DFT results

Q: What does r²SCAN+rVV10 on rev-vdW-DF2 geometries give for an ordered monolayer of the alcohol C8H18O (R-OH → RO* + ½ H2, R = octyl) on bare Rh(111) surface (5.36 molecules per nm², 1 per cell) (remark: not checked against measurements)?
A: The energy of reaction per attached molecule starting from the unfunctionalised substrate and the gas (negative if downhill) is -0.90 eV and the bare-substrate work function is 5.25 eV.

Q: What does rev-vdW-DF2 give for an ordered monolayer of the thiol C11H24S (R-SH → RS* + H*, R = undecyl, H* on a surface anion) on bare rutile SnO2(110) (2.33 molecules per nm², 1 per cell) (remark: not checked against measurements; sensitive to the slab's thickness)?
A: The energy of reaction per attached molecule starting from the unfunctionalised substrate and the gas (negative if downhill) is -2.78 eV and the SAM formation energy per area vs the unfunctionalized surface and gas-phase precursor (favorable when negative) is -6.5 eV/nm².

Task: estimate the optB88-vdW on rev-vdW-DF2 geometries result for an ordered monolayer of C6H6O (R-OH → RO* + H*, R = phenyl, H* on a surface anion) on clean GaN(10-10) surface (2.43 molecules per nm², 2 per cell) (remark: not checked against measurements).
Answer: energy of reaction per attached molecule starting from the unfunctionalised substrate and the gas (negative if downhill) -3.32 eV

Task: estimate the BEEF-vdW on rev-vdW-DF2 geometries result for an ordered monolayer of the thiol C6HF5S (R-SH → RS* + H*, R = pentafluorophenyl, H* on a surface anion) on bare TiO2(110) in the rutile structure (2.61 molecules per nm², 1 per cell) (remark: not checked against measurements; sensitive to the slab's thickness).
Answer: energy of reaction per attached molecule starting from the unfunctionalised substrate and the gas (negative if downhill) -0.71 eV